{"formula": "amorphous indium gallium zinc oxide with an atomic ratio of In:Ga:Zn = 2:1:3", "case": "In atom (bonded to 6 O; 3.00 Å from the defect) at interstitial H (charge +1; as a hydroxyl; nearest metals Zn at 2.5 Å, Zn at 2.5 Å, In at 2.7 Å, Zn at 2.7 Å and In at 3.0 Å)", "xc": "LAK on r2SCAN geometries", "remark": "such values missed their lab check, which had only other elements; a learned potential made the glass", "QCC C_Q for In-115 [MHz]": 240}
{"formula": "amorphous InGaZnO4 of low density (5.24 g/cm³)", "case": "O atom (bonded to 2 Ga and 1 Zn at 1.83 to 1.96 Å), defect-free, quenched sample 1", "xc": "r2SCAN with semicore states", "remark": "such values missed their lab check; a learned potential made the glass", "¹⁷O C_Q [MHz]": 5.14}